Computed values

Crystal, Space group, Theory, Remark, Result
Sc2HfVO, P4/mmm, CHGNet 0.3.0 (machine-learned potential), not the ground state, shear modulus (Hill average) 35.22 GPa; Young's modulus (Hill average) 96.53 GPa; elastic constant C11 174.2 GPa; elastic constant C12 75.65 GPa; elastic constant C13 111.7 GPa; elastic constant C33 181.6 GPa
TaNbVW, F-43m, MACE-MPA-0 (machine-learned potential), -, volume 16.5 Å³/atom